Simulation summary

We ran DD-RSH-CAM on Ga2Sc2BN5 in Imm2 and found that its calculated band gap is 3.49 eV.
We ran DD-r2SCANH on Al2PAsO8 in Cmmm and found that its calculated band gap is 5.74 eV.
We ran DD-RSH-CAM on BAlAs2 in Pmm2 (+3% biaxial strain in the (001) plane) and found that its calculated band gap is 0.84 eV.
We ran DD-PBE0 on Li2TiF6 in P-31m (on the lattice of Li2HfF6) and found that its calculated band gap is 9.32 eV.
When HfRuFeSi in Imm2 is calculated with PBEsol, the calculated band gap is 0.24 eV.
We ran optPBE-vdW on FeRh3Al2 in P4/mmm (ε_[100] = +3%, uniaxial) and found that its calculated band gap is 0.00 eV.
We ran HISS on InB3AsBi3 in Amm2 and found that its calculated band gap is 0.23 eV.
When Sr2Zn3Al5 in P-4m2 is calculated with GAM, the calculated band gap is 0.00 eV.
We ran HSE06 on TaIrPdNi in I-4m2 and found that its calculated band gap is 0.00 eV.
When Pb3CdSnS5 in R3m is calculated with RS-DDH, the calculated band gap is 0.64 eV.
We ran HSE06 on Sc3MgO in Pm-3m (using the Sc3ZnO cell parameters) and found that its calculated band gap is 0.00 eV.
We ran DD-r2SCANH on TiOsTe in F-43m and found that its calculated band gap is 1.09 eV.